Calculated properties

With HSE06 on r2SCAN geometries, we obtain for an O atom (bonded to 2 In and 1 Zn; to 2 In, 1 Ga and 1 Zn without the defect; 3.75 Å from the defect) at interstitial H (charge +1; as a hydroxyl; nearest metals Ga at 2.3 Å, In at 2.8 Å, Ga at 3.0 Å, Zn at 3.1 Å and Ga at 3.2 Å) in amorphous multicomponent oxide with In, Ga and Zn cations in a mole ratio of 1:4:1 (remark: such values missed their lab check; a learned potential made the glass; includes a lasting rearrangement of the glass; the sign means little, as η is near 1) a ¹⁷O quadrupole coupling constant (C_Q) of 2.41 MHz. With r2SCAN with semicore states, we obtain for an O atom (bonded to 1 In, 1 Ga and 2 Zn at 1.90 to 2.22 Å) in amorphous In-Ga-Zn oxide (In:Ga:Zn = 5:1:3) (defect-free, quenched sample 6) (remark: such values missed their lab check; a learned potential made the glass) a ¹⁷O quadrupole coupling constant (C_Q) of 2.29 MHz. Calculations on an O atom (bonded to 3 Ga; 3.95 Å from the defect) (the lower in coupling of 2 such) at interstitial H (charge +1; as a hydroxyl; nearest metals Ga at 2.4 Å, Ga at 2.5 Å, Ga at 2.7 Å, Ga at 3.0 Å and Ga at 3.5 Å) in amorphous Ga2O3 with r²SCAN (remark: such values missed their lab check; a learned potential made the glass; includes a lasting rearrangement of the glass; the sign means little, as η is near 1) yield a ¹⁷O quadrupole coupling constant (C_Q) of -4.39 MHz and an asymmetry η_Q of the quadrupole coupling tensor of 0.93. Calculations on an O atom (bonded to 3 In at 2.05 to 2.11 Å) in amorphous In-Ga mixed oxide with a molar In-to-Ga ratio of 2:1 (pristine, quenched model 3) with r2SCAN with semicore states (remark: such values missed their lab check; a learned potential made the glass) yield a ¹⁷O quadrupole coupling constant (C_Q) of 4.83 MHz.